| compound | symmetry | system | method | result |
|---|---|---|---|---|
| Sn3O4 | Pbam | (100) surface, 10.9 Å film | vdW-DF-C09 | EA 4.33 eV |
| rhombohedral Pd₃Se₂ | R32 | - | PBEsol | a-axis length 6.391 angstrom; c lattice constant 7.774 angstrom; density ρ 8.646 g/cm³; mean NN distance 2.514 angstrom; smallest interatomic separation 2.514 angstrom |
| orthorhombic SnCa₂S₄ | Pbam | (100)-oriented surface, slab thickness = 17.6 Å | HSE06 | mean NN distance 2.604 angstrom; slab thickness d between the centres of the outermost atoms 17.32 angstrom; smallest interatomic separation 2.426 angstrom |
| orthorhombic Al₂Ga₃B₃P₈ | P222 | - | DD-RSH-CAM | computed VBM–CBM gap 1.50 eV |